Relaxed structures from a DFT study of Ru on Al's site in Ga3AlAs4 (P-43m)

They can include metastable forms and reference structures, such as a clean host or a free molecule. Learned potentials proposed many of the starting structures, and made any amorphous part.

A periodic cell (Al5As24Ga18Ru, atomic moments summing to 0.7 μB), relaxed in r2SCAN:
48
Lattice="-5.6712 -5.6712 5.6712 -5.6712 5.6712 5.6712 -5.6712 0 -11.3425" pbc="T T T"
Ru -5.684 -0.015 -11.249
As -7.083 1.431 -7.11
Ga -8.452 -2.791 -5.706
Al -5.647 0.03 -5.68
Ga -8.522 2.849 -5.687
As -9.88 -4.254 -4.362
As -7.059 -1.38 -4.268
As -9.922 1.419 -4.266
Ga -11.334 -2.857 -2.891
Ga -5.673 -2.829 -2.851
Ga -11.347 2.861 -2.885
Ga -8.496 0.009 -2.844
Ga -2.822 -0.017 -2.816
As -9.928 4.278 -1.45
As -9.917 -1.435 -1.448
As -4.274 -1.417 -1.412
As -15.647 -1.32 -1.353
As -12.743 1.43 -1.444
As -7.085 1.425 -1.417
Ga -8.487 -2.832 -0.011
Al -11.345 -0.01 -0.028
Al -5.678 0.005 0.018
Ga -8.528 2.838 -0.019
As -9.886 -4.25 1.418
As -12.743 -1.434 1.401
As -7.075 -1.438 1.437
As -1.497 -1.422 1.363
As -9.936 1.408 1.4
As -4.274 1.447 1.435
As -7.114 4.243 1.406
Ga -11.325 -2.843 2.826
Ga -14.166 -0.002 2.793
Ga -8.505 -0.005 2.819
Ga -2.859 0.013 2.826
Ga -5.655 -2.871 2.869
Ga -5.691 2.876 2.864
As -12.762 1.41 4.23
As -7.096 1.416 4.247
As -7.022 -4.339 4.328
As -9.902 -1.435 4.251
As -4.253 -1.412 4.253
Ga -8.484 -2.851 5.69
Al -11.357 -0.031 5.656
Al -5.677 0.003 5.66
Ga -8.555 2.794 5.653
As -7.088 -1.402 7.09
As -9.953 1.386 7.089
Ga -8.513 0.008 8.512

A periodic cell (Al5As24Ga18Ru, charge +1), relaxed in HSE06:
48
Lattice="-5.6712 -5.6712 5.6712 -5.6712 5.6712 5.6712 -5.6712 0 -11.3425" pbc="T T T"
Ga -8.501 0.045 -8.505
As -7.095 1.445 -7.073
Ga -8.507 -2.827 -5.71
Al -5.677 0.005 -5.66
Ga -8.52 2.853 -5.636
As -9.977 -4.298 -4.308
As -7.099 -1.43 -4.262
As -9.921 1.405 -4.253
As -4.242 1.411 -4.244
Ga -11.373 -2.83 -2.843
Ga -8.501 -0.012 -2.832
Ga -2.834 -0.028 -2.832
Ga -5.665 2.826 -2.829
Ga -11.298 2.851 -2.848
As -15.645 -1.355 -1.367
As -9.924 -1.434 -1.426
As -4.273 -1.414 -1.42
As -12.751 1.441 -1.436
As -7.086 1.409 -1.416
As -9.925 4.267 -1.406
Ga -8.506 -2.849 -0.003
Al -11.339 0.004 -0.017
Al -5.675 0.004 0.015
Ru -0.009 0.001 0.009
Ga -8.507 2.828 -0.003
As -12.739 -1.415 1.415
As -7.089 -1.433 1.422
As -1.385 -1.369 1.377
As -9.925 1.41 1.412
As -4.265 1.442 1.436
As -7.09 4.266 1.403
Ga -5.643 -2.829 2.837
Ga -14.179 -0.031 2.825
Ga -8.514 -0.013 2.828
Ga -11.348 2.825 2.825
Ga -5.715 2.854 2.847
As -4.244 -1.4 4.24
As -12.774 1.411 4.237
As -7.093 1.405 4.25
As -7.036 -4.299 4.306
As -9.914 -1.43 4.259
Ga -8.498 2.848 5.631
Ga -8.505 -2.83 5.704
Al -11.339 0.004 5.656
Al -5.673 0.004 5.671
As -7.104 -1.397 7.102
As -9.924 1.441 7.074
Ga -8.516 0.047 8.504

A periodic cell (Al5As24Ga18Ru, net moment 1 μB), relaxed in HSE06:
48
Lattice="-5.6712 -5.6712 5.6712 -5.6712 5.6712 5.6712 -5.6712 0 -11.3425" pbc="T T T"
Ga -8.556 0.03 -8.451
As -9.947 -1.416 -7.063
As -7.086 1.437 -7.08
Ga -8.52 -2.852 -5.687
Al -11.34 0.023 -5.669
Al -5.667 0.01 -5.666
Ga -8.499 2.876 -5.674
As -9.996 -4.331 -4.348
As -12.733 -1.416 -4.277
As -7.102 -1.416 -4.269
As -9.925 1.454 -4.262
Ga -11.342 -2.864 -2.871
Ga -11.339 2.892 -2.855
Ga -5.683 -2.83 -2.843
Ga -8.513 0.012 -2.846
Ga -2.816 -0.002 -2.805
As -7.104 -4.256 -1.432
As -9.928 -1.427 -1.435
As -4.276 -1.405 -1.42
As -15.538 -1.323 -1.441
As -12.746 1.443 -1.441
As -7.082 1.416 -1.418
As -9.914 4.271 -1.411
Ga -8.505 -2.83 0
Al -11.338 0.011 -0.018
Al -5.674 0.009 0.021
Ga -8.503 2.836 0
As -9.905 -4.256 1.434
As -12.736 -1.405 1.421
As -7.082 -1.431 1.439
As -1.473 -1.322 1.447
As -9.925 1.417 1.419
As -4.268 1.443 1.442
As -7.093 4.273 1.412
Ga -11.326 -2.829 2.842
Ga -14.193 -0.002 2.807
Ga -8.496 0.013 2.847
Ga -5.665 -2.864 2.872
Ga -5.67 2.893 2.856
As -9.907 -1.414 4.269
As -7.082 1.453 4.264
As -7.02 -4.327 4.351
Ga -8.491 -2.85 5.687
Al -11.34 0.012 5.667
Ga -8.508 2.878 5.674
Ru -5.672 5.56 5.671
As -9.92 1.438 7.083
Ga -8.454 0.028 8.453

A periodic cell (Al5As24Ga18Ru, charge -1, net moment 2 μB), relaxed in HSE06:
48
Lattice="-5.6712 -5.6712 5.6712 -5.6712 5.6712 5.6712 -5.6712 0 -11.3425" pbc="T T T"
As -7.099 -1.309 -9.913
As -7.119 1.432 -7.093
Al -5.701 0.006 -5.694
Ga -8.53 2.894 -5.7
Ga -8.535 -2.894 -5.65
As -7.105 -1.421 -4.269
As -4.283 1.426 -4.291
As -9.94 1.453 -4.271
As -9.918 -4.368 -4.241
Ga -11.318 -2.891 -2.865
Ga -14.131 -0.018 -2.875
Ga -8.525 0.013 -2.859
Ga -2.873 0.007 -2.879
Ga -11.366 2.89 -2.856
Ga -5.68 -2.825 -2.833
As -7.064 -4.245 -1.383
As -9.936 -1.415 -1.431
As -4.264 -1.406 -1.424
As -12.75 1.426 -1.435
As -7.089 1.412 -1.428
As -9.921 4.261 -1.406
Ga -8.509 -2.815 -0.002
Al -11.344 0.01 -0.006
Al -5.672 0.008 0.007
Ru -0.004 -0.001 -0.001
Ga -8.507 2.831 -0.001
As -12.75 -1.407 1.422
As -7.081 -1.416 1.43
As -9.925 1.414 1.427
As -4.264 1.427 1.431
As -7.093 4.262 1.405
Ga -11.336 -2.826 2.831
Ga -5.697 -2.891 2.861
Ga -14.142 0.005 2.875
Ga -8.491 0.014 2.857
Ga -2.885 -0.017 2.873
Ga -5.648 2.891 2.854
As -7.102 -4.363 4.239
As -4.283 -1.456 4.282
As -9.912 -1.417 4.266
As -7.074 1.453 4.269
Ga -8.482 -2.89 5.643
Al -11.317 0.009 5.691
Al -5.673 -0.004 5.671
Ga -8.483 2.895 5.697
As -7.061 -1.456 7.058
As -9.896 1.433 7.091
As -9.916 -1.308 9.916

A periodic cell (Al5As24Ga18Ru, charge -2, net moment 3 μB), relaxed in HSE06:
48
Lattice="-5.6712 -5.6712 5.6712 -5.6712 5.6712 5.6712 -5.6712 0 -11.3425" pbc="T T T"
As -7.076 1.398 -7.118
Al -5.661 0.008 -5.699
Ga -8.518 2.832 -5.733
Ga -8.53 -2.846 -5.635
As -9.945 -4.274 -4.275
As -7.074 -1.39 -4.262
As -9.934 1.434 -4.259
Ga -11.306 -2.848 -2.86
Ga -5.674 -2.811 -2.823
Ga -14.194 -0.056 -2.816
Ga -8.516 0.015 -2.846
Ga -2.817 0.047 -2.826
Ga -11.405 2.833 -2.842
As -7.083 -4.242 -1.395
As -9.94 -1.386 -1.405
As -4.229 -1.418 -1.418
As -12.782 1.397 -1.395
As -7.084 1.43 -1.427
As -9.925 4.248 -1.438
Ga -8.508 -2.802 -0.001
Al -11.364 0.007 0.023
Al -5.654 0.007 -0.023
Ru -0.003 0 0.001
Ga -8.509 2.853 -0.002
As -9.932 -4.242 1.394
As -12.786 -1.42 1.416
As -7.076 -1.386 1.404
As -9.932 1.431 1.425
As -4.234 1.397 1.393
As -7.09 4.246 1.435
Ga -11.343 -2.812 2.821
Ga -2.822 -0.057 2.813
Ga -14.196 0.047 2.822
Ga -8.5 0.015 2.844
Ga -5.61 2.833 2.84
Ga -5.708 -2.847 2.857
As -7.069 -4.274 4.271
As -9.941 -1.39 4.26
As -4.266 -1.421 4.264
As -7.081 1.433 4.257
As -4.278 4.269 4.278
Ga -8.485 -2.846 5.63
Al -11.355 0.007 5.698
Al -5.673 -0.006 5.671
Ga -8.499 2.831 5.728
As -7.078 -1.422 7.076
As -9.939 1.398 7.115
As -7.069 4.265 7.065

A periodic cell (Al5As24Ga18Ru, charge +3, net moment 2 μB), relaxed in HSE06:
48
Lattice="-5.6712 -5.6712 5.6712 -5.6712 5.6712 5.6712 -5.6712 0 -11.3425" pbc="T T T"
Ga -8.52 0.073 -8.489
As -9.904 -1.407 -7.104
As -7.094 1.444 -7.068
Ga -8.481 -2.814 -5.721
Al -5.684 0.002 -5.645
Ga -8.496 2.833 -5.601
As -9.982 -4.284 -4.309
As -9.922 1.396 -4.26
As -12.687 4.322 -4.315
As -7.094 -1.432 -4.246
As -4.248 1.418 -4.242
Ga -11.395 -2.817 -2.827
Ga -8.498 -0.019 -2.827
Ga -2.867 -0.042 -2.849
Ga -11.25 2.818 -2.815
Ga -5.673 2.818 -2.832
As -7.097 -4.253 -1.434
As -9.911 -1.444 -1.429
As -4.278 -1.403 -1.408
As -12.745 1.439 -1.431
As -7.09 1.41 -1.42
As -9.923 4.289 -1.4
Ga -8.508 -2.864 -0.001
Al -11.316 -0.003 -0.024
Al -5.701 -0.006 0.02
Ga -8.503 2.812 -0.003
As -12.73 -1.399 1.408
As -7.107 -1.444 1.427
As -9.92 1.411 1.415
As -4.276 1.44 1.43
As -7.095 4.293 1.394
Ga -5.621 -2.816 2.824
Ga -14.151 -0.042 2.841
Ga -8.52 -0.019 2.826
Ga -11.345 2.815 2.823
Ga -5.761 2.826 2.809
As -9.921 -1.433 4.245
As -7.035 -4.288 4.315
As -7.087 1.397 4.254
As -4.342 4.338 4.327
Al -11.33 0.004 5.641
Ga -8.519 2.821 5.597
Ru -5.679 -5.655 5.68
Ga -8.535 -2.816 5.717
Al -5.669 -0.006 5.668
As -7.109 -1.402 7.099
As -9.925 1.44 7.074
Ga -8.489 0.074 8.48

A periodic cell (Al5As24Ga18Ru, charge -3, net moment 2 μB), relaxed in HSE06:
48
Lattice="-5.6712 -5.6712 5.6712 -5.6712 5.6712 5.6712 -5.6712 0 -11.3425" pbc="T T T"
As -7.07 1.396 -7.124
Ga -8.507 2.855 -5.756
Al -5.657 0.018 -5.695
Ga -8.559 -2.879 -5.603
As -10.019 -4.37 -4.36
As -7.089 -1.371 -4.265
As -9.939 1.467 -4.271
Ga -11.273 -2.888 -2.898
Ga -14.142 -0.058 -2.862
Ga -8.526 0.043 -2.851
Ga -5.684 -2.788 -2.824
Ga -2.79 0.069 -2.801
Ga -11.424 2.858 -2.839
As -7.093 -4.231 -1.404
As -15.563 -1.359 -1.443
As -9.942 -1.38 -1.416
As -4.233 -1.407 -1.418
As -12.785 1.402 -1.393
As -7.077 1.441 -1.429
As -9.922 4.258 -1.438
Ga -8.507 -2.777 -0.001
Al -11.364 0.011 0.016
Al -5.655 0.012 -0.016
Ga -8.51 2.858 -0.002
As -9.921 -4.231 1.404
As -12.783 -1.411 1.416
As -7.074 -1.378 1.415
As -1.46 -1.372 1.448
As -9.94 1.441 1.427
As -4.232 1.404 1.391
As -7.095 4.254 1.434
Ga -11.333 -2.791 2.822
Ga -8.493 0.042 2.849
Ga -14.221 0.069 2.795
Ga -5.591 2.861 2.84
Ga -5.737 -2.887 2.89
Ga -2.874 -0.056 2.859
As -9.925 -1.376 4.265
As -4.296 -1.447 4.297
As -7.078 1.466 4.269
As -6.986 -4.37 4.351
Ga -8.449 -2.882 5.597
Al -11.36 0.016 5.694
Al -5.673 -0.002 5.67
Ga -8.513 2.852 5.749
Ru -5.678 5.483 5.677
As -7.046 -1.448 7.043
As -9.944 1.393 7.121

A periodic cell (Al5As24Ga18Ru, charge +2, net moment 1 μB), relaxed in HSE06:
48
Lattice="-5.6712 -5.6712 5.6712 -5.6712 5.6712 5.6712 -5.6712 0 -11.3425" pbc="T T T"
As -7.092 1.44 -7.076
Ga -8.483 -2.822 -5.725
Al -5.68 0.001 -5.655
Ga -8.497 2.843 -5.615
As -9.987 -4.29 -4.307
As -7.1 -1.431 -4.256
As -9.918 1.403 -4.259
As -12.696 4.295 -4.304
Ga -11.378 -2.821 -2.829
Ga -8.495 -0.013 -2.828
Ga -2.858 -0.043 -2.846
Ga -11.273 2.843 -2.841
Ga -5.667 2.822 -2.83
As -7.099 -4.256 -1.433
As -9.918 -1.435 -1.427
As -4.288 -1.409 -1.415
As -12.738 1.435 -1.438
As -7.087 1.414 -1.419
As -9.922 4.275 -1.402
Ga -8.507 -2.85 -0.003
Al -11.322 0.005 -0.017
Al -5.691 0.007 0.016
Ga -8.506 2.825 -0.004
As -9.916 -4.255 1.427
As -12.726 -1.408 1.411
As -7.094 -1.435 1.424
As -9.923 1.415 1.415
As -4.279 1.44 1.44
As -7.094 4.277 1.399
Ga -5.634 -2.82 2.823
Ga -14.158 -0.046 2.839
Ga -8.52 -0.014 2.823
Ga -2.845 0.058 2.842
Ga -11.348 2.822 2.825
Ga -5.742 2.851 2.838
As -4.241 -1.41 4.241
As -7.026 -4.289 4.303
As -9.914 -1.431 4.252
As -7.096 1.404 4.254
As -4.339 4.312 4.317
Ga -8.521 2.836 5.61
Ru -5.683 -5.657 5.681
Ga -8.528 -2.824 5.72
Al -11.336 0 5.651
Al -5.672 0.004 5.669
As -7.102 -1.405 7.101
As -9.926 1.434 7.079
Ga -8.496 0.058 8.497

A periodic cell (Al5As24Ga18Ru, charge -1), relaxed in HSE06:
48
Lattice="-5.6712 -5.6712 5.6712 -5.6712 5.6712 5.6712 -5.6712 0 -11.3425" pbc="T T T"
Ga -8.616 0.018 -8.393
As -7.092 1.432 -7.078
Ga -8.565 -2.907 -5.661
Al -5.677 0.007 -5.661
Ga -8.503 2.908 -5.713
As -10.054 -4.418 -4.396
As -7.13 -1.425 -4.279
As -9.938 1.49 -4.272
Ga -11.321 -2.913 -2.907
Ga -8.526 0.03 -2.861
Ga -11.382 2.922 -2.856
Ga -5.692 -2.818 -2.845
Ga -2.8 0.016 -2.791
As -9.935 -1.432 -1.457
As -15.476 -1.271 -1.514
As -7.111 -4.251 -1.438
As -4.276 -1.403 -1.421
As -12.749 1.439 -1.444
As -7.084 1.418 -1.417
As -9.921 4.274 -1.41
Ga -8.508 -2.815 -0.002
Al -11.341 0.005 -0.028
Al -5.676 0.003 0.027
Ga -8.507 2.843 -0.001
As -9.906 -4.251 1.435
As -12.74 -1.403 1.42
As -9.931 1.418 1.416
As -4.268 1.438 1.442
As -7.095 4.276 1.409
As -7.081 -1.435 1.457
As -1.536 -1.265 1.509
Ga -11.325 -2.818 2.842
Ga -14.217 0.014 2.789
Ga -5.692 -2.912 2.904
Ga -8.491 0.029 2.858
Ga -5.636 2.921 2.852
As -9.888 -1.423 4.277
As -4.314 -1.439 4.314
As -7.079 1.49 4.271
As -6.962 -4.417 4.393
Ga -8.451 -2.906 5.656
Al -11.339 0.009 5.659
Al -5.673 0.036 5.671
Ga -8.51 2.91 5.712
Ru -5.67 5.378 5.666
As -7.03 -1.441 7.027
As -9.923 1.432 7.078
Ga -8.399 0.018 8.39

A periodic cell (Al5As24Ga18Ru, charge -2, net moment 1 μB), relaxed in HSE06:
48
Lattice="-5.6712 -5.6712 5.6712 -5.6712 5.6712 5.6712 -5.6712 0 -11.3425" pbc="T T T"
As -7.108 1.435 -7.095
As -9.992 -1.469 -7.02
Al -11.341 0.024 -5.67
Al -5.69 0.02 -5.689
Ga -8.515 2.921 -5.725
Ga -8.566 -2.924 -5.621
As -10.005 -4.443 -4.34
As -12.688 -1.47 -4.32
As -7.115 -1.406 -4.277
As -9.941 1.496 -4.27
Ga -11.283 -2.926 -2.901
Ga -14.067 -0.014 -2.935
Ga -8.527 0.041 -2.864
Ga -11.399 2.922 -2.85
Ga -5.687 -2.798 -2.828
Ga -2.824 0.053 -2.836
As -15.502 -1.266 -1.497
As -7.073 -4.232 -1.391
As -9.936 -1.403 -1.443
As -4.254 -1.387 -1.427
As -12.751 1.429 -1.427
As -7.081 1.432 -1.427
As -9.917 4.275 -1.412
Ga -8.506 -2.788 0.001
Al -11.343 0.015 -0.005
Al -5.669 0.013 0.01
Ga -8.506 2.852 0
As -9.937 -4.233 1.395
As -12.757 -1.388 1.43
As -7.075 -1.407 1.448
As -9.929 1.434 1.431
As -4.26 1.429 1.429
As -7.092 4.275 1.414
As -1.504 -1.266 1.5
Ga -11.325 -2.8 2.83
Ga -14.185 0.054 2.837
Ga -5.722 -2.926 2.899
Ga -8.485 0.041 2.866
Ga -2.943 -0.014 2.936
Ga -5.611 2.921 2.852
As -7.004 -4.439 4.338
As -9.897 -1.405 4.279
As -7.069 1.495 4.273
Ga -8.443 -2.922 5.619
Al -11.321 0.022 5.691
Ga -8.491 2.925 5.726
Ru -5.669 5.426 5.669
As -9.898 1.436 7.095

A periodic cell (Al5As24Ga18Ru, charge +1), relaxed in DD-RSH-CAM:
48
Lattice="-5.6712 -5.6712 5.6712 -5.6712 5.6712 5.6712 -5.6712 0 -11.3425" pbc="T T T"
Ga -8.499 0.043 -8.505
As -7.092 1.441 -7.07
Ga -8.509 -2.829 -5.709
Al -5.678 0.006 -5.659
Ga -8.522 2.854 -5.638
As -9.982 -4.303 -4.312
As -7.098 -1.428 -4.264
As -9.924 1.403 -4.256
As -4.243 1.409 -4.245
Ga -11.372 -2.832 -2.844
Ga -8.501 -0.012 -2.832
Ga -2.833 -0.028 -2.83
Ga -5.666 2.826 -2.829
Ga -11.3 2.852 -2.849
As -9.927 -1.433 -1.424
As -4.276 -1.411 -1.416
As -15.651 -1.35 -1.361
As -12.749 1.438 -1.434
As -7.083 1.407 -1.413
As -9.929 4.27 -1.403
Ga -8.507 -2.85 -0.003
Al -11.338 0.004 -0.019
Al -5.675 0.005 0.017
Ru -0.009 0.003 0.01
Ga -8.507 2.829 -0.004
As -12.736 -1.412 1.411
As -7.086 -1.432 1.42
As -1.38 -1.364 1.371
As -9.928 1.408 1.409
As -4.267 1.439 1.434
As -7.086 4.27 1.4
Ga -5.643 -2.831 2.838
Ga -14.18 -0.031 2.823
Ga -8.514 -0.013 2.829
Ga -11.348 2.826 2.825
Ga -5.714 2.856 2.848
As -4.246 -1.397 4.242
As -12.772 1.408 4.238
As -7.032 -4.304 4.31
As -9.916 -1.428 4.262
As -7.09 1.403 4.252
Ga -8.497 2.849 5.632
Ga -8.503 -2.832 5.703
Al -11.338 0.004 5.654
Al -5.673 0.003 5.671
As -7.101 -1.394 7.1
As -9.926 1.437 7.071
Ga -8.518 0.044 8.505

A periodic cell (Al5As24Ga18Ru, net moment 1 μB), relaxed in DD-RSH-CAM:
48
Lattice="-5.6712 -5.6712 5.6712 -5.6712 5.6712 5.6712 -5.6712 0 -11.3425" pbc="T T T"
Ga -8.562 0.031 -8.446
As -9.953 -1.415 -7.058
As -7.082 1.433 -7.076
Ga -8.52 -2.854 -5.687
Al -11.34 0.025 -5.669
Al -5.666 0.009 -5.665
Ga -8.499 2.878 -5.677
As -9.997 -4.333 -4.35
As -12.727 -1.415 -4.282
As -7.101 -1.414 -4.272
As -9.928 1.454 -4.264
Ga -11.341 -2.866 -2.872
Ga -11.342 2.896 -2.858
Ga -5.683 -2.83 -2.843
Ga -8.514 0.013 -2.847
Ga -2.816 -0.002 -2.805
As -7.101 -4.258 -1.43
As -9.93 -1.426 -1.434
As -4.278 -1.403 -1.417
As -15.534 -1.316 -1.442
As -12.741 1.441 -1.439
As -7.08 1.412 -1.415
As -9.917 4.273 -1.409
Ga -8.505 -2.83 -0.001
Al -11.338 0.01 -0.019
Al -5.674 0.007 0.022
Ga -8.503 2.836 0
As -9.908 -4.258 1.431
As -12.733 -1.403 1.418
As -7.079 -1.429 1.438
As -1.477 -1.315 1.448
As -9.927 1.413 1.416
As -4.272 1.44 1.44
As -7.09 4.275 1.41
Ga -11.326 -2.829 2.843
Ga -14.193 -0.002 2.806
Ga -8.495 0.013 2.848
Ga -5.666 -2.867 2.873
Ga -5.667 2.896 2.858
As -9.909 -1.412 4.272
As -7.079 1.453 4.267
As -7.019 -4.33 4.354
Ga -8.492 -2.852 5.687
Al -11.341 0.011 5.666
Ga -8.508 2.879 5.676
Ru -5.672 5.558 5.672
As -9.924 1.434 7.079
Ga -8.448 0.028 8.447

A periodic cell (Al5As24Ga18Ru, charge -1, net moment 2 μB), relaxed in DD-RSH-CAM:
48
Lattice="-5.6712 -5.6712 5.6712 -5.6712 5.6712 5.6712 -5.6712 0 -11.3425" pbc="T T T"
As -7.106 -1.304 -9.906
As -7.117 1.43 -7.091
Al -5.702 0.005 -5.697
Ga -8.53 2.896 -5.702
Ga -8.535 -2.896 -5.648
As -7.104 -1.419 -4.273
As -4.29 1.425 -4.298
As -9.943 1.453 -4.274
As -9.911 -4.371 -4.233
Ga -11.315 -2.892 -2.864
Ga -14.123 -0.018 -2.882
Ga -8.526 0.013 -2.86
Ga -2.879 0.007 -2.887
Ga -11.368 2.891 -2.857
Ga -5.68 -2.826 -2.835
As -7.057 -4.245 -1.376
As -9.939 -1.411 -1.429
As -4.266 -1.404 -1.423
As -12.747 1.424 -1.432
As -7.087 1.408 -1.426
As -9.923 4.262 -1.404
Ga -8.509 -2.815 -0.002
Al -11.345 0.01 -0.005
Al -5.671 0.008 0.006
Ru -0.004 0 0
Ga -8.507 2.83 -0.002
As -12.748 -1.405 1.42
As -7.078 -1.413 1.427
As -9.927 1.41 1.425
As -4.268 1.425 1.429
As -7.091 4.263 1.403
Ga -11.336 -2.826 2.833
Ga -5.7 -2.892 2.86
Ga -14.135 0.005 2.883
Ga -8.49 0.014 2.858
Ga -2.893 -0.017 2.88
Ga -5.645 2.892 2.854
As -7.109 -4.366 4.232
As -4.29 -1.457 4.288
As -9.915 -1.415 4.27
As -7.071 1.453 4.271
Ga -8.483 -2.892 5.64
Al -11.315 0.008 5.695
Al -5.673 -0.001 5.671
Ga -8.483 2.897 5.698
As -7.054 -1.457 7.052
As -9.897 1.431 7.089
As -9.909 -1.304 9.908

A periodic cell (Al5As24Ga18Ru, charge -2, net moment 3 μB), relaxed in DD-RSH-CAM:
48
Lattice="-5.6712 -5.6712 5.6712 -5.6712 5.6712 5.6712 -5.6712 0 -11.3425" pbc="T T T"
As -7.072 1.395 -7.117
Al -5.66 0.007 -5.703
Ga -8.515 2.829 -5.735
Ga -8.526 -2.841 -5.633
As -9.938 -4.265 -4.267
As -7.069 -1.385 -4.265
As -9.936 1.433 -4.261
Ga -11.303 -2.842 -2.856
Ga -5.674 -2.812 -2.823
Ga -14.19 -0.058 -2.819
Ga -8.517 0.014 -2.847
Ga -2.821 0.049 -2.83
Ga -11.406 2.829 -2.838
As -7.078 -4.245 -1.391
As -9.942 -1.38 -1.398
As -4.229 -1.418 -1.417
As -12.78 1.392 -1.39
As -7.082 1.427 -1.425
As -9.926 4.248 -1.438
Ga -8.508 -2.804 -0.002
Al -11.365 0.007 0.027
Al -5.652 0.007 -0.027
Ru -0.003 0 0.001
Ga -8.509 2.851 -0.003
As -9.937 -4.244 1.39
As -12.786 -1.42 1.415
As -7.074 -1.38 1.397
As -9.933 1.428 1.423
As -4.235 1.393 1.388
As -7.089 4.246 1.435
Ga -11.343 -2.813 2.822
Ga -2.826 -0.059 2.817
Ga -14.193 0.049 2.825
Ga -8.5 0.014 2.844
Ga -5.608 2.83 2.837
Ga -5.71 -2.842 2.852
As -7.076 -4.265 4.263
As -9.947 -1.386 4.263
As -4.27 -1.419 4.269
As -7.079 1.432 4.259
As -4.271 4.261 4.27
Ga -8.488 -2.841 5.628
Al -11.357 0.006 5.701
Al -5.673 -0.003 5.671
Ga -8.502 2.828 5.73
As -7.074 -1.419 7.072
As -9.943 1.395 7.115
As -7.076 4.257 7.073

A periodic cell (Al5As24Ga18Ru, charge +3, net moment 2 μB), relaxed in DD-RSH-CAM:
48
Lattice="-5.6712 -5.6712 5.6712 -5.6712 5.6712 5.6712 -5.6712 0 -11.3425" pbc="T T T"
As -7.014 -1.348 -9.988
Ga -8.519 0.071 -8.492
As -9.905 -1.402 -7.101
As -7.091 1.441 -7.065
Ga -8.483 -2.816 -5.72
Al -5.685 0.003 -5.643
Ga -8.501 2.834 -5.606
As -9.984 -4.286 -4.313
As -9.925 1.393 -4.263
As -7.092 -1.429 -4.247
As -4.249 1.416 -4.243
Ga -11.396 -2.819 -2.83
Ga -8.501 -0.019 -2.828
Ga -2.864 -0.041 -2.845
Ga -11.253 2.819 -2.818
Ga -5.675 2.819 -2.833
As -9.914 -1.444 -1.428
As -4.28 -1.399 -1.402
As -12.743 1.438 -1.429
As -7.088 1.407 -1.417
As -9.928 4.294 -1.397
Ga -8.508 -2.864 -0.002
Al -11.315 -0.002 -0.026
Al -5.702 -0.006 0.023
Ga -8.503 2.813 -0.003
As -12.728 -1.395 1.402
As -7.104 -1.444 1.426
As -9.921 1.409 1.412
As -4.278 1.439 1.427
As -7.09 4.297 1.392
Ga -5.621 -2.817 2.827
Ga -14.154 -0.042 2.838
Ga -8.517 -0.02 2.828
Ga -11.343 2.816 2.824
Ga -5.758 2.827 2.813
As -9.922 -1.431 4.247
As -12.766 1.416 4.238
As -7.032 -4.291 4.317
As -7.084 1.394 4.258
Al -11.329 0.004 5.639
Ga -8.516 2.822 5.601
Ru -5.679 -5.656 5.681
Ga -8.531 -2.819 5.715
Al -5.669 -0.009 5.668
As -7.108 -1.397 7.097
As -9.929 1.437 7.071
Ga -8.491 0.072 8.484
As -10.016 -1.33 9.999

A periodic cell (Al5As24Ga18Ru, charge -3, net moment 2 μB), relaxed in DD-RSH-CAM:
48
Lattice="-5.6712 -5.6712 5.6712 -5.6712 5.6712 5.6712 -5.6712 0 -11.3425" pbc="T T T"
As -7.067 1.393 -7.124
Ga -8.504 2.851 -5.756
Al -5.655 0.018 -5.697
Ga -8.557 -2.875 -5.6
As -10.013 -4.363 -4.353
As -7.085 -1.366 -4.269
As -9.942 1.465 -4.274
Ga -11.27 -2.884 -2.895
Ga -14.144 -0.06 -2.859
Ga -8.527 0.042 -2.851
Ga -5.685 -2.788 -2.825
Ga -2.795 0.073 -2.804
Ga -11.422 2.853 -2.834
As -7.089 -4.233 -1.399
As -15.566 -1.368 -1.441
As -9.946 -1.375 -1.411
As -4.235 -1.405 -1.418
As -12.786 1.399 -1.388
As -7.075 1.438 -1.429
As -9.922 4.26 -1.437
Ga -8.507 -2.775 -0.001
Al -11.365 0.012 0.018
Al -5.654 0.014 -0.019
Ga -8.51 2.856 -0.002
As -9.925 -4.232 1.399
As -12.781 -1.41 1.416
As -7.07 -1.372 1.409
As -1.461 -1.386 1.45
As -9.942 1.438 1.426
As -4.232 1.402 1.386
As -7.095 4.256 1.434
Ga -11.332 -2.791 2.823
Ga -8.491 0.041 2.849
Ga -14.216 0.072 2.799
Ga -5.591 2.857 2.837
Ga -5.74 -2.882 2.886
Ga -2.873 -0.056 2.857
As -6.99 -4.364 4.343
As -9.929 -1.371 4.268
As -4.296 -1.445 4.297
As -7.075 1.464 4.271
Ga -8.451 -2.879 5.593
Al -11.361 0.015 5.696
Al -5.672 -0.003 5.669
Ga -8.518 2.847 5.747
Ru -5.681 5.485 5.681
As -7.044 -1.447 7.042
As -9.947 1.39 7.122

A periodic cell (Al5As24Ga18Ru, charge +2, net moment 1 μB), relaxed in DD-RSH-CAM:
48
Lattice="-5.6712 -5.6712 5.6712 -5.6712 5.6712 5.6712 -5.6712 0 -11.3425" pbc="T T T"
As -7.09 1.437 -7.071
Ga -8.484 -2.823 -5.725
Al -5.681 0.002 -5.653
Ga -8.5 2.845 -5.616
As -9.989 -4.293 -4.309
As -7.099 -1.43 -4.258
As -9.92 1.4 -4.262
As -12.694 4.297 -4.308
As -4.247 1.415 -4.246
Ga -11.38 -2.822 -2.83
Ga -8.495 -0.012 -2.828
Ga -2.857 -0.045 -2.844
Ga -11.272 2.844 -2.841
Ga -5.668 2.823 -2.829
As -9.919 -1.433 -1.426
As -4.291 -1.405 -1.41
As -12.736 1.432 -1.437
As -7.085 1.411 -1.415
As -9.926 4.279 -1.398
Ga -8.507 -2.851 -0.003
Al -11.321 0.005 -0.019
Al -5.692 0.007 0.018
Ga -8.506 2.827 -0.004
As -12.723 -1.405 1.407
As -7.093 -1.433 1.422
As -9.925 1.413 1.411
As -4.281 1.437 1.438
As -7.09 4.28 1.395
Ga -5.633 -2.82 2.824
Ga -14.159 -0.047 2.838
Ga -8.519 -0.013 2.824
Ga -2.842 0.056 2.842
Ga -11.347 2.823 2.824
Ga -5.742 2.852 2.84
As -4.243 -1.406 4.243
As -12.769 1.413 4.239
As -7.023 -4.292 4.306
As -9.915 -1.43 4.255
As -7.093 1.4 4.257
As -4.342 4.316 4.322
Al -11.335 0.001 5.649
Ga -8.519 2.838 5.61
Ru -5.684 -5.655 5.682
Ga -8.527 -2.826 5.72
Al -5.672 0.004 5.669
As -7.101 -1.402 7.099
As -9.928 1.43 7.075
Ga -8.499 0.056 8.498
